First-principles data

Formula & Space group & Case & Method & Remark & Result \\
\hline
AlIn5P4Sb2 & Cm & uniaxially strained by -0.5% along [010] & optPBE-vdW & - & strain energy per atom 0.168 meV atom⁻¹; uniaxial stress σ (positive in tension) -0.363 GPa \\
SmAsSe & P4/nmm & -1.2% biaxial strain in the (001) plane & SevenNet-0 (machine-learned potential) & - & strain energy per atom 3.295 meV atom⁻¹; average in-plane stress (σ_xx + σ_yy)/2 (tensile > 0) -1.879 GPa \\
ordered Ta1.5Nb0.5O3 & P-1 & uniaxially strained by +1.2% along [100] & PET-OMAD-S (machine-learned potential) & - & strain energy per atom 1.292 meV atom⁻¹; uniaxial stress σ (positive in tension) 2.695 GPa \\
Mo4Ti3 & I4/mmm & -0.8% equibiaxial strain in (001) & PET-MAD-S 1.6 (machine-learned potential) & - & strain energy per atom 1.637 meV atom⁻¹; average in-plane stress (σ_xx + σ_yy)/2 (tensile > 0) -2.062 GPa \\
ordered Cd0.625Hg0.375Se0.75Te0.25 & R3m & uniaxially strained by +1.5% along [1-100] & Stillinger-Weber (force field) & - & strain energy per atom 1.230 meV atom⁻¹; uniaxial stress σ (positive in tension) 0.906 GPa \\
Al4Ti8CN3 & P-3m1 & under uniaxial strain of -3% in the [1-100] direction, other dimensions fixed & PET-MAD-S 1.6 (machine-learned potential) & - & strain energy per atom 11.44 meV atom⁻¹; uniaxial stress σ (positive in tension) -9.134 GPa \\
In3Pd2 & P-3m1 & (0001)-plane biaxial strain: +2.4%, cell clamped out of plane & CHGNet 0.3.0 (machine-learned potential) & - & strain energy per atom 9.451 meV atom⁻¹; average in-plane stress (σ_xx + σ_yy)/2 (tensile > 0) 2.730 GPa \\
ordered Al0.25In0.75Br3 & C2 & +2.4% equibiaxial strain in (100) & r²SCAN+D3(BJ) & - & strain energy per atom 5.613 meV atom⁻¹; average in-plane stress (σ_xx + σ_yy)/2 (tensile > 0) 1.248 GPa \\
Sn2ZnY & P4/nmm & uniaxially strained by +1.2% along [100] & PET-MAD-S 1.6 (machine-learned potential) & - & strain energy per atom 0.801 meV atom⁻¹; uniaxial stress σ (positive in tension) 0.956 GPa \\
ordered ZrTa0.5Nb0.5Ge & Immm & (001)-plane biaxial strain: +2.4%, cell clamped out of plane & PET-OMAD-S (machine-learned potential) & - & strain energy per atom 19.73 meV atom⁻¹; average in-plane stress (σ_xx + σ_yy)/2 (tensile > 0) 6.897 GPa \\
Pt4Rh3 & Immm & under uniaxial strain of +2.4% in the [001] direction, other dimensions fixed & PET-MAD-S 1.6 (machine-learned potential) & - & strain energy per atom 7.979 meV atom⁻¹; uniaxial stress σ (positive in tension) 6.976 GPa \\
AlO & Imm2 & (010)-plane biaxial strain: -3%, cell clamped out of plane & PET-OMAD-S+D3(BJ) (machine-learned potential) & - & strain energy per atom 22.70 meV atom⁻¹; average in-plane stress (σ_xx + σ_yy)/2 (tensile > 0) -8.514 GPa \\
Ag5FCl4 & I4/mmm & (001)-plane biaxial strain: +2.4%, cell clamped out of plane & GFN1-xTB (tight binding) & - & strain energy per atom 8.978 meV atom⁻¹; average in-plane stress (σ_xx + σ_yy)/2 (tensile > 0) 2.529 GPa \\
In5GaP3Sb3 & P3m1 & +2.4% uniaxial strain along [0001], other dimensions held & GGA-PBEsol & - & strain energy per atom 5.163 meV atom⁻¹; uniaxial stress σ (positive in tension) 2.385 GPa \\
W7Ti2 & P-3m1 & under uniaxial strain of +3.6% in the [1-100] direction, other dimensions fixed & MACE-MPA-0 (machine-learned potential) & - & strain energy per atom 26.05 meV atom⁻¹; uniaxial stress σ (positive in tension) 13.65 GPa \\
CuY2Ge6 & Amm2 & uniaxially strained by -2% along [010] & PET-OMat-S (machine-learned potential) & - & strain energy per atom 2.588 meV atom⁻¹; uniaxial stress σ (positive in tension) -2.052 GPa \\
SnZnGePAs & P1 & (001)-plane biaxial strain: +2%, cell clamped out of plane & PET-OMAD-S (machine-learned potential) & - & strain energy per atom 7.094 meV atom⁻¹; average in-plane stress (σ_xx + σ_yy)/2 (tensile > 0) 2.530 GPa \\
NbP2 & C2/m & -3% equibiaxial strain in (010) & vdW-DF & - & strain energy per atom 33.34 meV atom⁻¹; average in-plane stress (σ_xx + σ_yy)/2 (tensile > 0) -10.92 GPa \\
ordered Ga0.25Al0.75As0.5P0.5 & Pm & uniaxially strained by -1.5% along [010] & GFN1-xTB (tight binding) & - & strain energy per atom 1.445 meV atom⁻¹; uniaxial stress σ (positive in tension) -1.445 GPa \\
Ru6Mo & C2/m & -0.8% equibiaxial strain in (001) & SevenNet-l3i5 (machine-learned potential) & - & strain energy per atom 2.062 meV atom⁻¹; average in-plane stress (σ_xx + σ_yy)/2 (tensile > 0) -2.932 GPa \\
MoTi2ZrN4 & R3m & (0001)-plane biaxial strain: -1.5%, cell clamped out of plane & PET-MAD-S 1.6 (machine-learned potential) & - & strain energy per atom 7.877 meV atom⁻¹; average in-plane stress (σ_xx + σ_yy)/2 (tensile > 0) -8.492 GPa \\
PdRhAs & P4/nmm & uniaxially strained by +1.6% along [100] & PET-OMat-S (machine-learned potential) & - & strain energy per atom 1.514 meV atom⁻¹; uniaxial stress σ (positive in tension) 1.838 GPa \\
Al3Ga2InAs6 & P3m1 & uniaxially strained by -1.6% along [11-20] & GFN1-xTB (tight binding) & - & strain energy per atom -1.847 meV atom⁻¹; uniaxial stress σ (positive in tension) -0.766 GPa \\
KTaO3 & Pm-3m & -0.5% biaxial strain in the (110) plane & r²SCAN-L & - & strain energy per atom 1.055 meV atom⁻¹; average in-plane stress (σ_xx + σ_yy)/2 (tensile > 0) -2.086 GPa \\
Co2UGe2 & I4/mmm & +2.4% equibiaxial strain in (001) & HSE & doubtful & strain energy per atom 4.734 meV atom⁻¹; average in-plane stress (σ_xx + σ_yy)/2 (tensile > 0) 1.407 GPa \\
L12 Fe3Ga & Pm-3m & -0.75% uniaxial strain along [111] & PET-OMat-S (machine-learned potential) & - & strain energy per atom 0.551 meV atom⁻¹; uniaxial stress σ (positive in tension) -1.963 GPa \\
C2H7N3O2 & P-1 & -1.2% equibiaxial strain in (010) & rVV10 & - & strain energy per atom 0.247 meV atom⁻¹; average in-plane stress (σ_xx + σ_yy)/2 (tensile > 0) -0.455 GPa \\
Sn6Cu5Au & C2/m & strained +2.25% in shear between [001] and [010] & PET-MAD-S 1.6 (machine-learned potential) & - & strain energy per atom 0.683 meV atom⁻¹; shear stress τ 0.488 GPa \\
CdSnSSe & P2/m & (001)-plane biaxial strain: -2.4%, cell clamped out of plane & r²SCAN & - & strain energy per atom 13.84 meV atom⁻¹; average in-plane stress (σ_xx + σ_yy)/2 (tensile > 0) -3.856 GPa \\
TaCd2N3 & C2/m & uniaxially strained by +1.6% along [100] & PET-OMAD-S (machine-learned potential) & - & strain energy per atom 2.041 meV atom⁻¹; uniaxial stress σ (positive in tension) 3.274 GPa \\
Cu9NiPt2 & Cmmm & (001)-plane biaxial strain: +4.5%, cell clamped out of plane & PET-OMat-S (machine-learned potential) & - & strain energy per atom 47.82 meV atom⁻¹; average in-plane stress (σ_xx + σ_yy)/2 (tensile > 0) 12.16 GPa \\
SnTa2O6 & C2/m & -1.6% equibiaxial strain in (001) & MACE-MPA-0 (machine-learned potential) & - & strain energy per atom 5.009 meV atom⁻¹; average in-plane stress (σ_xx + σ_yy)/2 (tensile > 0) -3.378 GPa \\